Calculated properties

crystal; symmetry; method; net magnetic moment μ [Bohr magnetons per atom]
SrIn₈; #139; r2SCAN; 0.00